Computed values

Formula & Symmetry & Functional & Result \\
\hline
Zr$_6$IrAl$_2$ & P-62m, no. 189 & r2SCAN & average Bader volume of Zr 18.2 Å^3; average Bader volume of Ir 27.6 Å^3; average Bader volume of Al 25.4 Å^3 \\
C34H30N2NiO12 & P-1 & r2SCAN+rVV10 & average Bader volume of N 12.3 Å^3; average Bader volume of H 4.8 Å^3; average Bader volume of Ni 8.9 Å^3; average Bader volume of C 10.1 Å^3; average Bader volume of O 16.6 Å^3 \\
Mg$_6$PdCu$_2$ & Immm, no. 71 & r2SCAN & average Bader volume of Mg 7.9 Å^3; average Bader volume of Pd 46.0 Å^3; average Bader volume of Cu 34.1 Å^3 \\
In$_5$Ga$_2$Sn$_2$ & C2/m, no. 12 & r2SCAN & average Bader volume of In 26.2 Å^3; average Bader volume of Ga 22.0 Å^3; average Bader volume of Sn 30.0 Å^3 \\